Simulation summary

crystal	space group	case	theory	remark	result
Co1 Hf2 Ni3 Si4	C222	-	GGA-PBEsol	-	density of states within about 0.2 eV of the Fermi energy 0.548 states/eV per atom; spin polarization around the Fermi energy 4.06 %; largest atomic spin magnetic moment 0.492 Bohr magnetons
Bi2InGaO6	P-6m2	at 1.5 GPa	SCAN	-	conduction-band effective mass 0.38 m0
Co1 Pt1 Si1	P3m1	-	vdW-DF2	-	density of states within about 0.2 eV of the Fermi energy 0.631 states/eV per atom; spin polarization around the Fermi energy -39.73 %; largest atomic spin magnetic moment 0.726 Bohr magnetons
Mo1 O6 W1	Pm	-	HSE06@PBE	-	calculated VBM–CBM gap 2.96 eV
Al1 Ni1 Ru1 Ti1	P4mm	-	GGA-PBEsol	doubtful	c-axis Drude plasma frequency 1.600 eV; ρ × λ parallel to the c axis 102.3 10⁻¹⁶ Ω m²
Al1 Cu1 Tl1	Fmmm	-	GGA-PBEsol	-	density of states within about 0.2 eV of the Fermi energy 0.374 states/eV per atom
Al1 As3 Ga2	Cm	-	TPSS	-	calculated VBM–CBM gap 0.67 eV
Mo1 S4 W1	-	2D form	PBEsol+SOC	-	electron affinity 4.03 eV
N2 S1 Ti2	Cmc2₁	-	GGA-PBEsol	-	ΔHf -1.31 eV per atom
SnSi3C2Ge2	Pmm2	-	r2SCAN+rVV10	-	density of states within about 0.2 eV of the Fermi energy 0.203 states/eV per atom
Cd1 Se2 Zn1	P3m1	-	LDA	-	cell volume per atom 24.8 Å^3/atom
In4 O10 Si1 Sn1	Amm2	-	GGA-PBEsol	-	lowest optical-branch frequency at the BZ center (negative for an imaginary mode) -263.9 cm-1
B2 Ga1 Mn2	Cmmm	-	GGA-PBEsol	-	density of states within about 0.2 eV of the Fermi energy 0.608 states/eV per atom; spin polarization around the Fermi energy 29.97 %; largest atomic spin magnetic moment 0.394 Bohr magnetons
Si4 Ti1 Zr1	Amm2	+2.4% biaxial strain in the (001) plane	SevenNet-0 (machine-learned potential)	-	cell volume per atom 16.0 Å^3/atom
Hf2 N2 Te1	P3̄m1	-	GGA-PBEsol	without LO-TO splitting	highest optical phonon frequency at Γ 574 cm-1
Cu2 H6 Li1	P321	-	PET-OMat-S (machine-learned potential)	-	bulk modulus 60 GPa
Cd4 S1 Se2 Te1	Pm	+2% biaxial strain in the (001) plane	SCAN	-	calculated VBM–CBM gap 0.63 eV
Hf1 O6 Sr2 Ti1	I4/m	-	GGA-PBEsol	doubtful	conduction-band effective mass 0.76 m0
Cl1 Nb1 Sb1	P3m1	-	vdW-DF2	-	cell volume per atom 25.5 Å^3/atom
In1 Sn1	P6₃/mmc	-	GGA-PBE	-	density of states within about 0.2 eV of the Fermi energy 0.525 states/eV per atom; average band velocity magnitude at EF 10.01 10⁵ m/s
O9 Ru2 Sr3 Ti1	Cmmm	+0.75% uniaxial strain along [100]	SevenNet-0 (machine-learned potential)	-	energy difference ΔE with respect to the unstrained lattice 0.364 meV/atom; applied uniaxial stress (σ > 0 for tension) 1.261 GPa
Al6As5Sb	P3m1	-0.5% biaxial strain in the (0001) plane	HSE06@PBE	-	calculated VBM–CBM gap 1.15 eV
B8 Mo1 W3	P3m1	+1.6% uniaxial strain along [0001], other dimensions held	GGA-PBE	-	avg. NN distance rNN 1.946 angstrom; shortest center-to-vertex distance in the W coordination polyhedron 2.234 angstrom; maximum first-shell bond length around tungsten 2.402 angstrom
hexagonal tungstia	P6/mmm	-	r²SCAN	-	polycrystalline shear modulus in the Voigt-Reuss-Hill approximation 121.9 GPa; Young's modulus (Voigt–Reuss–Hill average) 302.7 GPa; C11 405.7 GPa; C12 97.44 GPa; C13 38.59 GPa; C33 610.7 GPa